{"compound": "AlSb", "space_group": "No. 156", "system": "Zn atom occupying an Al lattice site (Zn_Al), 1 in 18", "method": "PBE", "calculated width of the largest electronic gap close to E_F [eV]": 0.883, "calculated HOMO-LUMO energy gap ΔE_HL [eV]": 0.000, "experimental value": "undoped AlSb (phase not stated): band gap = 1.6 eV (indirect, conduction minimum at X)"}
{"compound": "CdNi3O4", "space_group": "Pm-3m", "method": "PBEsol", "unit cell dimension a [Å]": 4.331}
{"compound": "TiNbGe4", "space_group": "F222", "system": "(110) surface, 8.6 Å film", "method": "PBEsol", "work function φ [eV]": 4.13}
{"compound": "Co", "system": "(0001)-oriented film, about 14 Å thick, with Ni for the outermost Co", "method": "PBEsol", "work function φ [eV]": 5.02}
{"compound": "KCu4Se3", "space_group": "No. 123", "system": "neutral K vacancy (V_K), 32-atom cell, from the pure elements", "method": "r2SCAN", "formation enthalpy [eV]": 2.51}
{"compound": "Ge3Si3N8", "space_group": "No. 146", "system": "B atom occupying a Si lattice site (B_Si), 1 in 6", "method": "SCAN", "remark": "doubtful", "total spin magnetic moment of the cell [Bohr magnetons]": 0.249, "highest spin magnetic moment among all atomic sites [Bohr magnetons]": 0.102}
{"compound": "clausthalite (PbSe)", "system": "(001) surface, 18.3 Å film", "method": "PBE", "VBM depth below vacuum [eV]": 4.55}
{"compound": "PdNi3", "space_group": "No. 47", "system": "(110) surface, 4.1 Å film", "method": "PBEsol", "surface formation energy [J m⁻²]": 2.00}
{"compound": "TiWO5", "space_group": "No. 31", "system": "(100) surface, 5.7 Å film", "method": "HSE03", "calculated electronic band gap [eV]": 2.89}
{"compound": "Zr2CN", "space_group": "No. 166", "system": "Hf atom occupying a Zr lattice site (Hf_Zr), 7.14% Hf", "method": "PBE", "unit cell dimension a [Å]": 3.287, "unit cell dimension c [Å]": 16.14, "⟨d_NN⟩ (dopant site, 6-fold coordination) [Å]": 2.304, "atomic volume change ΔΩ/Ω_0 [%]": -0.276}
{"compound": "Y2C2IBr", "system": "Cl atom occupying a Br lattice site (Cl_Br) in a sheet, 1 in 4", "method": "r2SCAN", "remark": "doubtful: it includes the strain energy of another functional's geometry", "substitution energy E_sub [eV]": -0.37}
{"compound": "baddeleyite-type TiO2", "space_group": "P21/c", "system": "(001) surface, 5.0 Å film", "method": "r2SCAN", "electron affinity (EA) [eV]": 4.63, "experimental value": "TiO2 (phase not stated): electron affinity = 3.9 eV"}